Simulation summary

We ran r2SCAN+rVV10 on a film, in (11-20) orientation, of InGaPAs (approximately 8 Å thick, indexed in the ordered unit cell, with Sb on the outermost As sites) and found that its calculated band gap is 1.5 eV.
When Fe substituting for Ni in NiZnAl4 in I422 (1 in 4) is calculated with PBEsol, the lattice constant a is 6.068 Å, the lattice constant c is 4.745 Å, the mean distance from the doped site to its 10 nearest neighbours is 2.511 Å and the change in volume per atom is -0.223 %.
When the (11-20) facet of rhombohedral AlBSb2 in R3m (thickness t = 8.0 Å) is calculated with r2SCAN+rVV10, the electron affinity is 4.4 eV.
We ran optB88-vdW on hexagonal TiSSe in P63mc and found that its volume is 22 Å³ per atom.
We ran PBE on monoclinic InGaBAl3P6 in Cm (remark: doubtful: it includes the strain energy of another functional's geometry) and found that its energy of mixing from InGa2Al3P6 and InB2Al3P6 in the Cm structure is 30.54 meV/atom.
When the neutral Te vacancy (site 1 of 5) in rhombohedral Ga7Te10 in R32 (supercell of 34 atoms, under tellurium-rich conditions) is calculated with PBE+D4 (remark: doubtful: it includes the strain energy of another functional's geometry), the defect formation energy is 2.0 eV.
When monoclinic In4AlGa3S4Se4 in Pm is calculated with HSE06+D3(BJ), the calculated band gap is 1.6 eV.
We ran PBEsol on K9Te3HF2 in P-3m1 and found that its hole mass (harmonic mean over directions) is 0.820 m_e and its energy of mixing from K3TeF and K3TeH in the Pm-3m structure is -0.054 meV/atom.